Simulation summary

- La₆InGa [P4/mmm, tetragonal]: r²SCAN net magnetic moment μ 0.2 μ_B/atom
- RbNa₂Pu₂O₇ [Cmcm, orthorhombic]: r²SCAN net magnetic moment μ 0.4 μ_B/atom
- FePd6Bi [P4/mmm]: r²SCAN net magnetic moment μ 0.0 μ_B/atom
- C₁₆H₁₄CoN₂O₅ [P-1, triclinic]: r²SCAN+rVV10 net magnetic moment μ 0.0 μ_B/atom
- Sr₅Ag₂Zn [I4/mcm, tetragonal]: r²SCAN net magnetic moment μ 0.0 μ_B/atom
- Ba₁₂Sr₆Ca [R-3, rhombohedral]: r²SCAN net magnetic moment μ 0.0 μ_B/atom
- C₁₂H₈FeMoN₂O₄ [P2₁/m, monoclinic]: r²SCAN+rVV10 net magnetic moment μ 0.1 μ_B/atom
- Hf₂Co₃Sn₂ [R3m, rhombohedral]: r²SCAN net magnetic moment μ 0.0 μ_B/atom
- EuCrO4 [I41/amd]: r²SCAN net magnetic moment μ 1.2 μ_B/atom
- LiMnFeF6 [P321]: r²SCAN+U net magnetic moment μ 0.0 μ_B/atom
- GdCu2Zn3 [P6/mmm]: r²SCAN net magnetic moment μ 0.0 μ_B/atom
- SrNpIrO6 [P-31c]: r²SCAN+U net magnetic moment μ 0.0 μ_B/atom
- RbMnInCl₄ [P2₁/m, monoclinic]: r²SCAN+U+rVV10 net magnetic moment μ 0.0 μ_B/atom
- Eu2BiH [P4/nmm]: r²SCAN+rVV10 net magnetic moment μ 3.5 μ_B/atom
- Ti4Mo [I4/m]: r²SCAN net magnetic moment μ 0.0 μ_B/atom
- TiV₂Ir [P4₂/mmc, tetragonal]: r²SCAN net magnetic moment μ 0.0 μ_B/atom